Computed values

DFT-HSE06 run on vacant O site in a stack of (010)-oriented monoclinic HfO2 between TiN(001) contacts with 3.7×10¹⁴ more O atoms per cm², N = 9.4×10¹³ cm⁻², 2.0 Å from the electrode's outermost plane at interface 1, site with 2 Hf and 1 Ti bonds (remark: one site in one model; only metastable here; includes a wider rearrangement of the stack; only its sign was checked against measurements) finished: electron barrier shift (positive for an increase in effective work function) = -0.33 eV